DFT results

crystal; case; method; remark; E_seg (best site, relative to the matching site in bulk Al₃Sc, negative if bound) [eV]
L12 Al₃Sc Σ5 (210)[001] STGB containing Ta substituted for Sc; solute coverage of 0.89 nm⁻²; RPBE; not checked against measurements; -0.14